Simulation summary

* Cp-to-CHCHCHCHCH conversion on Ru(10-11) (both species adsorbed): RPBE//rev-vdW-DF2 (remark: not checked against measurements) energy change of the surface reaction, each species adsorbed on its own -0.07 eV
* gas-phase reaction Mo(thd)3 → Mo(thd)2 + thd, thd: 2,2,6,6-tetramethyl-3,5-heptanedionato: a collision-limit estimate on PBE0-D3(BJ) (remark: not checked against measurements) log10 of the upper limit to the high-pressure-limit rate constant (s⁻¹) at 200 °C -23.5, log10 of the upper limit to the high-pressure-limit rate constant (s⁻¹) at 300 °C -15.6, log10 of the upper limit to the high-pressure-limit rate constant (s⁻¹) at 400 °C -10.0
* Ca adatom on free-standing single-layer 1H-MoS2 with a 21.8° tilt boundary of 5- and 7-fold rings containing S-S bonds, at the first-order saddle point of the penetration path: r²SCAN+rVV10 deformation energy of the sheet 3.42 eV
* AlH(CH3)(ads) → AlH(ads) + CH3(ads) on Al3Ta(110) with Al termination: harmonic transition-state theory on rev-vdW-DF2 (remark: this method missed its lab check on barriers) log10 k_fwd (s⁻¹) at 200 °C 4.2, log10 k_fwd (s⁻¹) at 300 °C 5.6, log10 k_fwd (s⁻¹) at 400 °C 6.5, log₁₀(k_−1/s⁻¹), reverse step, per site with θ = 1 for each reacting adsorbate, T = 300 °C 11.1
* amorphous InGaZnO4 bearing 6.9 OH groups per square nanometer, surface O atom (bonded to Zn, and to Mo of the adsorbate; 0.2 Å below the adsorbate-free surface's top heavy atom) beside intact adsorbed MoF6, θ = 0.86 nm⁻²: r²SCAN on r²SCAN+rVV10 geometries (remark: one small patch, and a learned potential made the glass; the surface is metastable, as it has a lower form; at best metastable, as a reacted form is lower; a bond of the surface opens) ground-state Bader charge of O -0.96 e
* gas-phase dissociative ionization e⁻ + ZnCl(OPh) → Zn(OPh)⁺ + Cl + 2 e⁻: PBE0-D3(BJ)//ωB97X-D3(BJ) (remark: not checked against measurements; a ground state's spin is unsure) thermodynamic energy threshold E_thr at 0 K 11.83 eV
* (-111) crystal plane of beta-phase ZrF4, as a surface, reaction Zr* + 4 F* + Sn(acac)2(g) → Zr vacancy + ZrF3(acac)(g) + SnF(acac)(g) at a top Zr atom (originally bonded to 6 F), 1.80 nm² surface cell: RPBE//r²SCAN+rVV10 (remark: r2SCAN+rVV10 missed its lab check on which materials etch) overall reaction energy per removed atom 0.06 eV
* TiN(100), bare before modification, with each of 2.8 N per nm² replaced by 3 Cl, reaction N(surface) + 3 HCl(g) → 3 Cl(surface) + NH3(g), 0.71 nm² surface cell: rev-vdW-DF2//r²SCAN+rVV10 (remark: not checked against measurements; a rebuilt layer, which a real surface needn't reach) mean reaction energy between zero coverage and this coverage -2.82 eV, mean energy change of the reaction on going from 1.4 nm⁻² to this coverage -2.39 eV
* GaAuHf (P-6m2), structure optimized with r2SCAN: r2SCAN meta-GGA ballistic-limit conductance per cross-sectional area, current crossing the (0001) plane 0.199 ×10¹⁵ S/m², ballistic-limit conductance per cross-sectional area, current crossing the (10-10) plane 0.188 ×10¹⁵ S/m², ballistic-limit conductance per cross-sectional area, current crossing the (11-20) plane 0.190 ×10¹⁵ S/m², ballistic-limit conductance per cross-sectional area, current crossing the (10-11) plane 0.198 ×10¹⁵ S/m²
* Si4O5N2 layer on Si(001), Si dangling bond (backed by three Si, a model of the Pb1 centre) with added F near the interface, z = 1.1 Å into Si, with z = 0 at interface 2: r2SCAN meta-GGA (remark: one site in one model; the site was built around H, so may be tight; a lower structure may be missing; not checked against measurements) E_b(F) at constant q = 0 (vs. free F atom, E_b > 0 means bound) 5.49 eV, binding energy referenced to a single F atom in vacuum (p-type limit with E_F at the Si VBM, positive for exothermic binding) 5.49 eV, binding energy referenced to a single F atom in vacuum (Fermi level midway between the Si VBM and CBM, positive for exothermic binding) 5.49 eV, E_b vs. free F atom (E_F = E_C of Si, positive if bound) 5.49 eV
* gas-phase reaction Hf(CH3O)3Cp + Si(NH2)4 → Hf(CH3O)2(NH2)Cp + Si(NH2)3(OCH3), second reactant: a molecular model of an amino group; surface modeled: silicon nitride: ωB97M-V//ωB97X-D3(BJ) (remark: not checked against measurements; another of the model's groups binds in the highest saddle, which may lie too low) singlet TS enthalpy at 298 K with respect to the isolated reactants (step 2 of 2) -24.5 kJ mol⁻¹
* Al(CH3)I(a) → Al(CH3)(a) + I(a) on the Mo(110) facet: harmonic transition-state theory on r²SCAN+rVV10//rev-vdW-DF2 (remark: the same calculation in rev-vdW-DF2 missed its lab check on barriers; an earlier saddle may be higher) log₁₀(k_−1/s⁻¹), reverse step, per site with θ = 1 for each reacting adsorbate, T = 300 °C 9.5
* the gas-phase dissociation SiF2(NEt2) → SiF2 + NEt2: CCSD(T)//ωB97X-D3(BJ) (remark: not checked against measurements) bond dissociation energy (BDE) at 0 K 2.03 eV
* diamond cubic Si (Fd-3m), Ta interstitial: DD-RSH-CAM (remark: a lower state may be missing; this method missed its lab check) q_min (lowest stable charge state) -1 e
* bilayer of WSSe (S-W-Se from the bottom) sliding from AbA BaB to AbA CbC stacking, sites labeled bottom to top, uppercase for anions and lowercase for cations: DFT-LDA (remark: not checked against measurements; the LDA lacks long-range dispersion) interlayer binding energy E_b (AbA BaB stacking) 13.26 meV/Å²
* baddeleyite-type HfO2, substitutional Mg impurity at the Hf site: r²SCAN with HSE06 band edges + a polaron self-interaction correction (remark: a charge may not be stable; such peaks were too low in GaN) PL band maximum ħω_max for radiative capture of a CBM electron in charge state -1 3.11 eV
* amorphous Al2O3 surface bearing 7.2 OH groups per nm², reaction O-H* + WCl5 → O-WCl4* + HCl at a full inhibitor layer of (dimethylamino)trimethylsilane (bound by SiMe3(NMe2) + H* → SiC3H9* + C2H7N; 2.7 per nm²), 1.11 nm² supercell: HSE06-D3(BJ)//r²SCAN+rVV10 (remark: not checked against measurements; one patch of a glass that a learned potential made; the slab has a lower form) reaction energy from the separated reactants to the adsorbed products -0.14 eV, energy of the separated products relative to the separated reactants -0.54 eV
* O at the Ir(111)/TaN(0001) coincidence interface with Ta-terminated WC-type TaN, 1.02 nm² of interface per solute atom, surface cell ratio 16:13, relative rotation 13.9°, residual TaN strain 2.7% / 2.7%: GGA-PBEsol (remark: the same calculation in r2SCAN missed its lab check; an idealized interface, with no sites tried inside the TaN; the conductor would break within itself first) change in ideal work of separation per segregant atom, Rice-Wang thermodynamic model, segregant on the TaN fracture surface (negative if embrittling) -3.15 eV
* W (Im-3m), under uniaxial strain perpendicular to (111), in-plane lattice parameters fixed: r2SCAN meta-GGA deformation energy ΔE at 36% strain in tension 1453.6 meV per atom, deformation energy ΔE at 39% strain in tension 1611.0 meV per atom
* otherwise bare Ge(001)-(2×1), reaction H* + H* → H2(g) (recombinative desorption) at neighbouring atoms of two dimers in one row (Ge-H and Ge-H), 2.56 nm² surface cell: transition-state theory on rev-vdW-DF2//r²SCAN+rVV10 (remark: r2SCAN+rVV10 missed its lab check on barriers) log10 of k in 1/s for the activated step at a temperature of 300 °C 3.0, log10 of k in 1/s for the activated step at a temperature of 400 °C 4.5, log10 of k in 1/s for the activated step at a temperature of 500 °C 5.7
* dipolar dissociation (DD) channel e⁻ + MoF3Cl2 → F⁻ + [MoF2Cl2]⁺ + e⁻ (gas phase): CCSD(T)//ωB97X-D3(BJ) (remark: not checked against measurements; some of this molecule's thresholds have a large triples correction) thermodynamic energy threshold E_thr at 0 K 9.42 eV
* Sc3P2 (Pnma), DFT-r2SCAN optimised structure, b_0 < a_0 < c_0: r²SCAN + Boltzmann transport with a constant relaxation time (remark: this method missed its lab check on Hall coefficients for a constant mean free path; the mean Hall coefficient's sign depends on the scattering that is assumed; so anisotropic that a polycrystal's value can lie far from the mean) weak-field ordinary Hall coefficient at 295 K with the magnetic field along the a axis 0.208 ×10⁻¹⁰ m³/C, ordinary Hall coefficient R_0 at 295 K in a weak field parallel to b (negative for electron-like carriers) 3.38 ×10⁻¹⁰ m³/C, low-field ordinary R_H (295 K, H ∥ c) -1.53 ×10⁻¹⁰ m³/C, orientation-averaged normal Hall coefficient at 295 K (low field, negative for n-type conduction) 0.689 ×10⁻¹⁰ m³/C
* reaction Ni(CO)4* → Ni(CO)3* + CO* on Al/Ni-terminated NiAl(110) precovered with 6.4 CO per nm², surface cell area 0.94 nm²: RPBE//rev-vdW-DF2 (remark: it binds differently on the clean surface) change in transition-state energy from the clean surface, with both energies relative to the gas 1.18 eV
* IrAl (Pm-3m), randomly placed interstitial O atoms, 11.8 per 100 lattice sites, atoms at rest, averaged over directions: LDA + Kubo-Greenwood on PBEsol geometries (remark: not checked against measurements; spin-orbit coupling, which is left out, would probably raise it; a cell changed shape, which a film might not allow; not fully relaxed) ρ_0 221 μΩ·cm, concentration-normalised residual resistivity of the defects 19 μΩ cm per % of sites